Computed values

HSE06@PBE predicts that a sheet of InGaSSe has an EA of 4.25 eV.
DFT-PBE gives TaTiC (Cmmm) a V/N of 13.6 Å³ per atom.
GLLB-SC gives NbTaLi2O6 (R3) (1 + 1 superlattice) (remark: doubtful) an average electron effective mass of 1.73 mₑ.
PET-OMat-S+D3(BJ) (machine-learned potential) predicts that a two-dimensional crystal of dibismuth tritelluride (Bi2Te3) (two layers, parallel, Te over Bi) has an adhesion energy between the two layers of 0.356 J m⁻².
revPBE gives GaAlP2 (P-4m2) (4 + 4 superlattice) a V/N of 21.5 Å³ per atom.
DFT-PBEsol predicts that In2PSb (P-4m2) has a V/N of 29.8 Å³ per atom.
DFT-PBE predicts that Ru2Co2Zn2SiGe (P-4m2) (2 + 2 superlattice) has a DOS within ~0.4 eV of E_F of 0.461 states/eV per atom.
PET-OMat-S (machine-learned potential) predicts that Mo6SiGe (F4_132) (2 + 2 superlattice) has a V/N of 15.0 Å³ per atom.
PET-MAD-S 1.6+D3(BJ) (machine-learned potential) predicts that LiKClI (R3m) has a V/N of 27.9 Å³ per atom.
optB86b-vdW predicts that a two-dimensional crystal of molybdenum(IV) telluride (MoTe2) (remark: doubtful: it includes the strain energy of another functional's geometry) has an enthalpy of formation of -0.16 eV/atom.
PBE+D3(BJ) gives a two-dimensional crystal of tantalum(IV) selenide (TaSe2) (two layers, turned 180°, Se over Se) an electron work function of 5.39 eV.
BLYP gives CoMnLa2Si2 (P-4m2) (remark: doubtful: the average over energy may be far from the value at the Fermi level itself, and can even change the other way) a DOS within ~0.4 eV of E_F of 0.837 states/eV per atom.
DFT-PBE predicts that Zr2TiHfN4 (Pmm2) (1 + 1 superlattice) has an enthalpy of formation of -1.73 eV/atom.
Measurements on Co (Fm-3m) find a saturation moment per atom of 1.7 μB (close-packed cubic). rSCAN gives Co (Fm-3m) a magnetization M of 1.84 Bohr magnetons per atom.
EAM (force field) gives PtNiPdFe (P4/mmm) (1 + 1 superlattice) a V/N of 13.0 Å³ per atom.
DFT-PBEsol predicts that GaAlPAs (R3m) (2 + 2 superlattice) has a V/N of 21.5 Å³ per atom.